* gas-phase oxidative addition Ru(acac)2(CO) + CH3CH2I → Ru(C2H5)(acac)2I(CO), acac: acetylacetonate: ωB97X-D3(BJ) (remark: the path may end in a higher isomer of the product) reaction entropy ΔS$_{r}$ (298 K, 1 bar) -190.2 J/(mol K), ZPE contribution to the enthalpy of reaction 6.0 kJ mol⁻¹
* RuH$_{2}$(PF$_{3}$)$_{3}$ + N$_{2}$O → RuH$_{2}$(O)(PF$_{3}$)$_{3}$ + N$_{2}$ (O transfer, gas phase): ωB97X-D3(BJ) (remark: a species has a lower, rearranged form; a species is a high-lying triplet, not what would really form) reaction entropy ΔS$_{r}$ (298 K, 1 bar) 8.5 J/(mol K), ZPE contribution to the enthalpy of reaction -11.3 kJ mol⁻¹
* the gas-phase ligand exchange MoBr4 + AlI3 → MoBr3I + AlBrI2: ωB97X-D3(BJ) reaction entropy ΔS$_{r}$ (298 K, 1 bar) 19.5 J/(mol K), ZPE contribution to the enthalpy of reaction 0.1 kJ mol⁻¹
* homogeneous gas reaction in which HfH$_{3}$F and AlH$_{3}$ swap ligands to yield HfH$_{4}$ and AlH$_{2}$F: ωB97X-D3(BJ) reaction entropy ΔS$_{r}$ (298 K, 1 bar) -0.6 J/(mol K), ZPE contribution to the enthalpy of reaction -0.1 kJ mol⁻¹
* homogeneous gas reaction in which TiH$_{3}$I and AlH$_{3}$ swap ligands to yield TiH$_{4}$ and AlH$_{2}$I: ωB97X-D3(BJ) reaction entropy ΔS$_{r}$ (298 K, 1 bar) -3.1 J/(mol K), ZPE contribution to the enthalpy of reaction -0.5 kJ mol⁻¹
* the gas-phase protolysis SiCl(CH3)3 + CH3C(O)OH → Si(CH3)3(OC(CH3)(O)) + HCl: ωB97X-D3(BJ) reaction entropy ΔS$_{r}$ (298 K, 1 bar) -19.6 J/(mol K), ZPE contribution to the enthalpy of reaction -11.6 kJ mol⁻¹
* gas-phase conversion of SiH(CH$_{3}$)(OH)$_{2}$ to SiH(OH)$_{3}$ via protonolysis by H$_{2}$O with release of CH$_{4}$: ωB97X-D3(BJ) reaction entropy ΔS$_{r}$ (298 K, 1 bar) -9.8 J/(mol K), ZPE contribution to the enthalpy of reaction 2.3 kJ mol⁻¹
* gas-phase protolysis Pt(CH3)3Cp + N2H4 → Pt(NH2NH)(CH3)2Cp + CH4: ωB97X-D3(BJ) reaction entropy ΔS$_{r}$ (298 K, 1 bar) -35.0 J/(mol K), ZPE contribution to the enthalpy of reaction -4.3 kJ mol⁻¹